First-principles data

AgAuF5 in #15 by r2SCAN+rVV10 -> mean atomic volume 13.3 Å^3/atom
Zr4Ir12B15 in P-1 by r2SCAN meta-GGA -> mean atomic volume 11.2 Å^3/atom
FeRh4Ga3 in #123 by r2SCAN meta-GGA -> mean atomic volume 13.4 Å^3/atom
La2Cu4ZnSn in #164 by r2SCAN meta-GGA -> mean atomic volume 20.1 Å^3/atom